Calculated properties

Q: What does AM05 give for InAlN2 (P3m1) (+0.8% biaxial strain in the (0001) plane)?
A: The atomic volume is 13.2 Å³/atom.

Task: estimate the LDA result for germanium (Ge).
Answer: theoretical bandgap energy 0.29 eV